Computed values

clean Si(100) (p(2×2), buckled dimers), one impact of a neutral 25 eV F atom, arriving at 90° to the surface plane, directed at a point 0.1 Å from the highest silicon atom, line of approach 0.10 Å from top Si and 1.82 Å from Si 1.4 Å down from the top, target at 0 K, depths beneath the host's outermost atom, negative toward the vacuum by r²SCAN molecular dynamics (remark: the pseudopotentials make the closest collision's repulsion too low; the slab is thin for this impact; one trajectory, not a mean) => projectile depth at 0.6 fs -3.31 angstrom, projectile depth at 4.4 fs -2.68 angstrom, projectile depth at 8.2 fs -2.05 angstrom, projectile depth at 11.8 fs -1.42 angstrom, projectile depth at 15.6 fs -0.94 angstrom, projectile depth at 21.2 fs -1.05 angstrom
clean MgO(100) surface, one impact of a neutral 15 eV Ar atom, incident along the normal, aimed at a point 0.1 Å from the highest Mg atom, on a line that passes 0.10 Å from Mg at the top and 0.09 Å from O 2.1 Å below the top, slab at 0 K, depths below the host's highest atom, negative above it by r²SCAN molecular dynamics (remark: one trajectory, not a mean) => projectile depth at 97 fs -2.19 angstrom, projectile depth at 115 fs -2.90 angstrom, projectile depth at 130 fs -3.51 angstrom, projectile depth at 145 fs -4.11 angstrom
α-cristobalite SiO2(101) with 4.9 single silanols per nm², after adding 2.5 HF per nm², one impact of a neutral 50 eV Ar atom, θ = 0° from the surface normal, impact parameter b = 1.30 Å (O, depth 1.1 Å) and 0.26 Å (Si, depth 2.1 Å), T_slab = 0 K, depth = 0 at the topmost host atom, negative above by r²SCAN molecular dynamics (remark: one trajectory, not a mean) => projectile depth at 26.2 fs 0.32 angstrom, projectile depth at 32.1 fs 0.93 angstrom, projectile depth at 50.3 fs 0.94 angstrom, projectile depth at 128.3 fs -0.39 angstrom, projectile depth at 208.8 fs -1.85 angstrom, projectile depth at 262.2 fs -2.85 angstrom
Cl-terminated Si0.5Ge0.5(100)-(2×1) (one Cl per dimer atom), one impact of a neutral 35 eV Ar atom, normal incidence, aimed at a point 0.1 Å from the middle of the widest gap between the top atoms, trajectory passing 1.85 Å from a Ge atom 1.2 Å below the top and 0.23 Å from a Ge atom 2.5 Å below the top, slab at 0 K, at peak force on the projectile by r²SCAN molecular dynamics (remark: the slab is thin for this impact; one trajectory, not a mean) => instantaneous penetration depth of the projectile from the topmost host atom (negative above it) 1.22 angstrom